Computed values

Formula; Symmetry; System; Method; Result
ZnCdHg2S4; I-4, no. 82; carriers: both; HSE06 with spin-orbit coupling where it matters, at 300 K; "electron density-of-states effective mass (HSE06) 0.13 mₑ; m*_DOS,h (HSE06) 1.96 mₑ"
Bi12SiO20 (bismuth silicon oxide); I23, no. 197; -; HSE06 with spin-orbit coupling where it matters, at 300 K; electron density-of-states effective mass (HSE06) 1.68 mₑ
Sn6GeO8; F-43m; -; HSE06 with spin-orbit coupling where it matters, at 300 K; electron density-of-states effective mass (HSE06) 1.21 mₑ
β-Al2TiO5; Cmcm; -; HSE06 with spin-orbit coupling where it matters, at 300 K; electron density-of-states effective mass (HSE06) 2.75 mₑ
CdSrO2; Pnma, no. 62; carriers: electrons; HSE06 with spin-orbit coupling where it matters, at 300 K; electron density-of-states effective mass (HSE06) 0.31 mₑ
Sr3Zr2O7; I4/mmm; -; HSE06 with spin-orbit coupling where it matters, at 300 K; electron density-of-states effective mass (HSE06) 1.04 mₑ
cubic double perovskite BiYBa2O6; -; -; HSE06 with spin-orbit coupling where it matters, at 300 K; electron density-of-states effective mass (HSE06) 0.90 mₑ
GaIn3O6; R-3, no. 148; -; HSE06 with spin-orbit coupling where it matters, at 300 K; electron density-of-states effective mass (HSE06) 0.23 mₑ
zircon lutetium orthovanadate; -; -; HSE06 with spin-orbit coupling where it matters, at 300 K; electron density-of-states effective mass (HSE06) 1.15 mₑ
willemite-type zinc germanate; -; -; HSE06 with spin-orbit coupling where it matters, at 300 K; electron density-of-states effective mass (HSE06) 0.33 mₑ
PaTlO3; Pm-3m, no. 221; -; HSE06 with spin-orbit coupling where it matters, at 300 K; electron density-of-states effective mass (HSE06) 2.82 mₑ
hexagonal GaYO3; P63cm, no. 185; -; HSE06 with spin-orbit coupling where it matters, at 300 K; electron density-of-states effective mass (HSE06) 0.40 mₑ
Y2Ba3O6; I4/mmm, no. 139; carriers: electrons; HSE06 with spin-orbit coupling where it matters, at 300 K; electron density-of-states effective mass (HSE06) 2.26 mₑ
delafossite AgAlO2; R-3m; -; HSE06 with spin-orbit coupling where it matters, at 300 K; electron density-of-states effective mass (HSE06) 0.65 mₑ
ZnMg2O3; Immm, no. 71; -; HSE06 with spin-orbit coupling where it matters, at 300 K; electron density-of-states effective mass (HSE06) 0.32 mₑ
WSn3O6; C2/c, no. 15; carriers: electrons; HSE06 with spin-orbit coupling where it matters, at 300 K; electron density-of-states effective mass (HSE06) 1.17 mₑ